HSE run on CoIrAl₂ (space group P4/mmm), (3,3) superlattice finished: theoretical band gap = 0.00 eV